First-principles data

According to PBEsol on HSE06 geometries, an iron–indium defect pair (FeGa–InGa) in alpha-gallium mononitride (charge 0, spin 5/2, about Cs symmetry, nucleus: Ga with 4 N at 1.94 to 1.96 Å, 3.19 Å from the atom with the most spin, mean of 2 alike) (remark: the sign means little, as η is near 1) has a quadrupole coupling eQVzz/h of ⁶⁹Ga of -2.29 MHz.